First-principles data

Within r2SCAN, an O atom (bonded to 1 In and 2 Ga at 1.85 to 2.16 Å) in amorphous InGaZnO$_4$ (pristine, quenched model 1) (remark: such values missed their lab check; a learned potential made the glass) is found to have a quadrupole coupling C_Q of ¹⁷O of 5.17 MHz and a field-gradient asymmetry η of 0.14.
Within r2SCAN+rVV10//rev-vdW-DF2, CHNH* on Rh(111) (remark: the same calculation in rev-vdW-DF2 missed its lab check; the slab's lower magnetic state isn't used) is found to have a formation energy (against CH4(g), NH3(g) and H2(g)) of 1.01 eV.
A surface O atom (bonded to H and Si, and to Zr of the adsorbate; donating an H bond to N; level with the adsorbate-free surface's top heavy atom) beside intact adsorbed Zr(NMe2)4 on (OH + H)/Si(100)-(2×1) (one pair per dimer, all OH on one side of the row) (adsorbed at an areal density of 0.85/nm²) was studied in HSE06 ΔSCF on r2SCAN+rVV10 geometries (remark: its lab check passed, but had no case like this; at best metastable, as a reacted form is lower), where its core-level O 1s binding energy (from the vacuum level of the adsorbate-free surface, calibrated to one measured line) equals 536.43 eV.
the reaction Ru(dmpd)2(g) + 3 CH3CH(CH3)OH(g) → Ru(s) + 3 CH3C(CH3)O(g) + 7 C2H4(g) (dmpd: 2,4-dimethylpentadienyl) was studied in rev-vdW-DF2 (remark: this method missed its lab check, putting depositions too far uphill), where its electronic reaction energy equals 4.65 eV, its reaction free energy with each gas at 1 bar (200 °C) equals -1.08 eV, its reaction free energy with each gas at 1 bar (300 °C) equals -2.14 eV and its reaction free energy with each gas at 1 bar (400 °C) equals -3.19 eV.
the gas-phase EI fragmentation NHBr$_2$ + e⁻ → [NBr$_2$]⁺ + H + 2e⁻ was studied in B2GP-PLYP-D3(BJ)//ωB97X-D3(BJ) (remark: not checked against measurements), where its thermochemical threshold energy at 0 K equals 12.90 eV.
The point defect H$_{i}$ in monoclinic HfO$_2$ (P2$_1$/c) (charge -1, atom: Hf with 1 H at 1.99 Å and 7 O at 2.05 to 2.31 Å, 2.0 Å from the defect) was studied in PBEsol ΔSCF on r2SCAN geometries (remark: such values missed their lab check, which had only other elements; the frozen core may make Hf's shifts 10 to 20% too large), where its core-level Hf 4f binding-energy shift (relative to the perfect crystal) equals -0.51 eV.
The (F$_{O}$ + Va$_{O}$) complex in alpha-quartz SiO$_2$ (lowest formation energy configuration for each q) was studied in HSE06 (remark: not checked against measurements), where its relaxation volume (charge +1, Fermi level at the valence band top) equals -16.5 Å³, its relaxation volume (charge +1, Fermi level at the conduction band bottom) equals 0.3 Å³, its slope of the formation energy with tensile biaxial strain in the (001) plane (charge +1, Fermi level at the valence band top) equals 66 meV/%, its slope of the formation energy with tensile strain under uniaxial stress along [100] (charge +1, Fermi level at the valence band top, minimum over orientations) equals 4 meV/% and its slope of the formation energy with tensile strain under uniaxial stress along [100] (charge +1, Fermi level at the valence band top, maximum over orientations) equals 70 meV/%.
The point defect H$_{i}$ in ZrSi$_2$ (Cmcm) (p(H$_2$) = 1 bar, compound formation neglected) was studied in PBEsol on rescaled r2SCAN geometries (remark: not checked against measurements), where its log10 of the solubility in H atoms per host atom (100 °C) equals -15.3, its log10 of the solubility in H atoms per host atom (400 °C) equals -10.0 and its log10 of the solubility in H atoms per host atom (800 °C) equals -7.5.